Computed values

compound, space group, system, functional, remark, result
(111) Ni surface, -, 9.9-Å-thick slab, DFT-PBE, -, electronic DOS in a window of about ±0.2 eV centered on the Fermi energy 1.625 states/eV per atom; electron spin polarization in an energy window around E_F -80.09 %; maximum local spin moment 0.680 μB
TaSiC2, R3m, -, DFT-r2SCAN, -, electronic DOS in a window of about ±0.2 eV centered on the Fermi energy 0.369 states/eV per atom; Fermi-surface average of v_F 3.712 10⁵ m/s
(010) TiAl2 surface, Cmmm, 12.1-Å-thick slab, PW91, -, electronic DOS in a window of about ±0.2 eV centered on the Fermi energy 0.484 states/eV per atom
(11-20) hcp Pt surface, P6_3/mmc, 5.5-Å-thick slab, DFT-PBE, -, electronic DOS in a window of about ±0.2 eV centered on the Fermi energy 1.838 states/eV per atom
β-Sn, I41/amd, "(110) surface, 10.3 Å film", LDA (VWN), doubtful, electronic DOS in a window of about ±0.2 eV centered on the Fermi energy 0.618 states/eV per atom
(100) AgCoAl surface, I4mm, 5.8-Å-thick slab, RPBE, -, electronic DOS in a window of about ±0.2 eV centered on the Fermi energy 1.100 states/eV per atom
(100) CeAsS surface, P4/nmm, 3.9-Å-thick slab, DFT-PBE, doubtful, electronic DOS in a window of about ±0.2 eV centered on the Fermi energy 2.478 states/eV per atom
(100) ScZr3Si4 surface, Imm2, 7.6-Å-thick slab, DFT (LDA), -, electronic DOS in a window of about ±0.2 eV centered on the Fermi energy 0.686 states/eV per atom
NbC, F-43m, -, DFT (LDA), -, electronic DOS in a window of about ±0.2 eV centered on the Fermi energy 0.505 states/eV per atom; Fermi-surface average of v_F 5.293 10⁵ m/s
(110) Mo surface, -, 6.7-Å-thick slab, DFT-PBE, -, electronic DOS in a window of about ±0.2 eV centered on the Fermi energy 1.029 states/eV per atom
AlB2-type YB2, P6/mmm, "(11-20) surface, 8.2 Å film", DFT-PBEsol, -, electronic DOS in a window of about ±0.2 eV centered on the Fermi energy 0.365 states/eV per atom
(010) ordered In0.5Ga0.5Sb surface, Cm, 5.8-Å-thick slab, DFT-PBEsol, doubtful, electronic DOS in a window of about ±0.2 eV centered on the Fermi energy 0.412 states/eV per atom
MnCo2, P-3m1, "(0001) surface, 17.6 Å film", DFT (LDA), doubtful, electronic DOS in a window of about ±0.2 eV centered on the Fermi energy 1.565 states/eV per atom
(0001) rhombohedral Bi surface, -, 11.6-Å-thick slab, DFT (LDA), doubtful, electronic DOS in a window of about ±0.2 eV centered on the Fermi energy 0.090 states/eV per atom
(001) CoFe surface, Imma, 7.9-Å-thick slab, DFT-PBEsol, -, electronic DOS in a window of about ±0.2 eV centered on the Fermi energy 0.797 states/eV per atom; electron spin polarization in an energy window around E_F -60.74 %; maximum local spin moment 2.819 μB
NiS, Fm-3m, -, DFT-PBEsol, -, electronic DOS in a window of about ±0.2 eV centered on the Fermi energy 0.657 states/eV per atom; Fermi-surface average of v_F 6.925 10⁵ m/s
1T-Nb2CS2, P-3m1, "two-dimensional crystal, 1L", DFT (LDA), -, electronic DOS in a window of about ±0.2 eV centered on the Fermi energy 0.260 states/eV per atom
Hf2Ti3N5, Immm, -, DFT-PBEsol, -, electronic DOS in a window of about ±0.2 eV centered on the Fermi energy 0.360 states/eV per atom
B2 NiAl, -, -, AM05, -, electronic DOS in a window of about ±0.2 eV centered on the Fermi energy 0.415 states/eV per atom; Fermi-surface average of v_F 6.975 10⁵ m/s
Mo2P2O, R-3m, "(0001) surface, 18.6 Å film", DFT-r2SCAN, -, electronic DOS in a window of about ±0.2 eV centered on the Fermi energy 0.721 states/eV per atom
Ta2CS, R-3m, "(11-20) surface, 4.9 Å film", DFT-r2SCAN, -, electronic DOS in a window of about ±0.2 eV centered on the Fermi energy 0.511 states/eV per atom
(110) cubic ScN surface, -, 11.1-Å-thick slab, RPBE, -, electronic DOS in a window of about ±0.2 eV centered on the Fermi energy 0.062 states/eV per atom
(11-20) AuAg3 surface, R-3m, 7.2-Å-thick slab, DFT-PBEsol, doubtful, electronic DOS in a window of about ±0.2 eV centered on the Fermi energy 0.289 states/eV per atom
MnAs, Pnma, "(001) surface, 11.9 Å film", DFT-PBEsol, doubtful, electronic DOS in a window of about ±0.2 eV centered on the Fermi energy 0.660 states/eV per atom